First-principles data

| compound | functional | remark | valence offset (film less substrate) [eV] | conduction offset (film less substrate) [eV] |
|---|---|---|---|---|
| Mg<sub>2</sub>GeO<sub>4</sub> (111) [Fd-3m]/Mg<sub>3</sub>Nb<sub>6</sub>O<sub>11</sub> (0001) [P-3m1] interface | r2SCAN+rVV10 with HSE06 band edges | - | -3.74 | 0.326 |
| F-43m GaAs(110) on P21/c XeF4(10-2) | r2SCAN+rVV10 with HSE06 band edges | - | 1.41 | -1.93 |
| Ba<sub>3</sub>SiO<sub>5</sub> (112) [I4/mcm]/Y<sub>3</sub>TaO<sub>7</sub> (100) [C222<sub>1</sub>] interface | r2SCAN+rVV10 with HSE06 band edges | - | 0.494 | 0.367 |
| Bi<sub>2</sub>GeO<sub>5</sub> (100) [Cmc2<sub>1</sub>]/ZrS<sub>3</sub> (001) [P2<sub>1</sub>/m] interface | r2SCAN+rVV10 with HSE06 band edges | - | -1.05 | 0.520 |
| BaSrTi<sub>2</sub>O<sub>6</sub> (100) [I4mm] [perovskite (110)]/CsCl (110) [Pm-3m] interface | r2SCAN+rVV10 with HSE06 band edges | - | 1.16 | -2.12 |
| Fm-3m Ar(100) on Pnma BaSi2O5(100) | r2SCAN+rVV10 with HSE06 band edges | - | -4.80 | -1.06 |
| CdZnTe<sub>2</sub> (001) [P-4m2] [zincblende (100)]/Si (100) [Fd-3m] interface, lattice match 2 | r2SCAN+rVV10 with HSE06 band edges | - | -0.496 | -0.0820 |
| SiS<sub>2</sub> (100) [Ibam]/SnO<sub>2</sub> (101) [P4<sub>2</sub>/mnm] interface | r2SCAN+rVV10 with HSE06 band edges | - | 1.90 | 2.93 |
| Pnma GdScO3(100) on F-43m BP(110) | r2SCAN+rVV10 with HSE06 band edges | 4f levels left out | -3.11 | 1.22 |
| Al<sub>4</sub>C<sub>3</sub> (0001) [R-3m]/BN (0001) [P6<sub>3</sub>/mmc] interface | r2SCAN+rVV10 with HSE06 band edges | - | 2.40 | -0.976 |
| AlF<sub>3</sub> (10-14) [R-3c]/CdSnAs<sub>2</sub> (110) [I-42d] interface, lattice match 2 | r2SCAN+rVV10 with HSE06 band edges | - | -6.97 | 3.58 |
| NdSF (001) [P4/nmm]/GaAs (100) [F-43m] interface | r2SCAN+rVV10 with HSE06 band edges | 4f levels left out | -2.21 | -1.46 |